DFT results

IrNi3B2 [C2/m], (100) surface, 11.3 Å film by HSE06 → work function φ 5.23 eV
HfZrCo2Zn [Imm2] by r2SCAN → crystallographic density D_x 9.788 g/cm3, average nearest-neighbor distance 2.454 Å, mean nearest-neighbour (NN) distance of hafnium for a coordination number of 15 2.974 Å, mean nearest-neighbour (NN) distance of zirconium for a coordination number of 15 2.975 Å
MnSb2S4 [P-1], Cl(S) defect (site 2 of 4), 1 in 16 by r²SCAN+rVV10 (remark: not the ground state) → a-axis length 3.910 Å, unit-cell edge length b 6.525 Å, cell parameter along the c axis 13.79 Å, mean distance between the dopant and its 3 nearest neighbours 2.796 Å, volume change per atom 0.783 %
MnN [I4/mmm] by PBEsol+DMFT → largest long-lived d-shell local moment in the paramagnetic state 3.273 μ_B, highest instantaneous on-site magnetic moment of the d electrons 3.530 μ_B
Mg10Ag12CdPb [C2/m] by r2SCAN → density of states within about 0.4 eV of the Fermi energy 0.271 states/eV per atom
Ca4Ag2ZnGa (11-20) [R-3m], 12.8 Å film by HSEsol → work function φ 3.13 eV
Mg2RhSn [P63/mmc] by HISS (remark: doubtful) → density of states within about 0.4 eV of the Fermi energy 0.287 states/eV per atom
YRhPtSi2 [I-4m2] by r2SCAN → a-axis length 4.041 Å, cell parameter along the c axis 10.09 Å
Nb2Te3Se3 [Pm] by LDA (remark: doubtful: it includes the strain energy of another functional's geometry) → E_f -0.51 eV per atom
BaLaS2F (100) [P4/nmm], 8.3 Å film by PET-MAD-S 1.6 (machine-learned potential) → surface energy per unit area 0.72 J/m^2
Rb2HgGeSe4 (100) [I-4], 7.7 Å film by N12-SX → calculated direct gap E_g,dir 2.350 eV
Nb4Ru [C2/m], (110) surface, 12.7 Å film by r2SCAN → calculated energy gap 0.00 eV
CdAl2Te4 [P-42m], V(Al)^{0} defect, 28-atom cell, from the pure elements by PBEsol → defect formation energy 2.51 eV
Nb2Ni [I4/mcm] by r2SCAN → density of states within about 0.2 eV of the Fermi energy 1.095 states/eV per atom
Rb3LuF6 (010) [C2/m], 9.9 Å film by rev-vdW-DF2 (remark: doubtful: it includes the strain energy of another functional's geometry) → surface energy per unit area 0.38 J/m^2
InGa6As4Sb3 [P1], V(As)^{0} defect (site 1 of 4), 28-atom cell by r2SCAN → mean outward NN displacement Δr around the defect -0.245 Å, largest displacement magnitude among host-lattice atoms 1.041 Å
Ca2Au2Cu (100) [Immm], 8.4 Å film by r2SCAN → average nearest-neighbor distance 2.736 Å, vertical distance between the film's topmost and bottommost nuclei 6.106 Å, shortest interatomic distance 2.536 Å
hexagonal perovskite RbCoCl3 (11-20), 10.4 Å film by HISS (remark: doubtful: the cell's symmetry or starting geometry may have kept it from a lower structure) → calculated energy gap 4.68 eV
ZrAgAl [Cmcm] by EAM (force field) (remark: doubtful: it relaxed to a cell whose proportions differ from the given one's by over 8%; without LO-TO splitting) → highest-frequency Γ mode without LO–TO splitting 288 cm^-1
ScRhCoSi2 [I-4m2] by PET-OMat-S (machine-learned potential) (remark: without LO-TO splitting) → highest-frequency Γ mode without LO–TO splitting 484 cm^-1
Mg2Cu3P (10-10) [P6_3/mmc], 8.6 Å film by r2SCAN → surface energy per unit area 1.15 J/m^2
YAgS2 [C2/m], (001) surface, 12.2 Å film by HISS+SOC → EA 4.12 eV
Co20Al3B6 [Fm-3m], Se(B) defect, 1 in 6 by PBEsol → substitutional energy 2.06 eV
Zr4CrZn3 (110) [P4/mmm], 4.6 Å film by PBEsol+DMFT → largest long-lived d-shell local moment in the paramagnetic state 0.786 μ_B, highest instantaneous on-site magnetic moment of the d electrons 2.225 μ_B, quasiparticle mass renormalization 1.171
LaY2In9 [P4/mmm], Pb(In) defect (site 3 of 4), 1 in 18 by r²SCAN+SOC (remark: doubtful: it includes the strain energy of another functional's geometry) → substitutional energy 0.29 eV
Sr2In3 [Fdd2] by SOGGA (remark: doubtful: it includes the strain energy of another functional's geometry) → E_f -0.43 eV per atom
LaY3Bi2AsTe [C2/m] by HSE06 → volume 30.2 Å^3/atom
Sb2S3 [P2_1/m] by LDA → average electron effective mass 0.30 m_e
HfTiS4, Ta(Hf) defect in a sheet, 1 in 6 by PBEsol (remark: doubtful) → substitutional energy 1.39 eV
K2NaInP2 [C2/c], S substituting for P, 1 in 8 by PBEsol (remark: doubtful) → total magnetic moment per cell 0.222 μ_B, maximum atom-resolved spin moment 0.031 μ_B
Y4Rh3Au [P4/mmm], V(Y)^{0} defect (14-fold site), 32-atom cell by PBEsol → density of states within about 0.4 eV of the Fermi energy 0.555 states/eV per atom
La2ScTe2S2 (100) [I4/mmm], 4.8 Å film by HSE06 → density of states within about 0.2 eV of the Fermi energy 0.475 states/eV per atom